Simulation summary

| formula | symmetry | theory | onset of strong absorption (10 per μm) [eV] | reflectance at 589 nm [%] | refractive index at 589 nm | extinction coefficient at 589 nm | refractive index at 193 nm | extinction coefficient at 193 nm |
|---|---|---|---|---|---|---|---|---|
| MgZnBiSbN4 | Pc | HSE06 | 2.413 | 27.75 | 3.226 | 0.002 | 2.171 | 1.494 |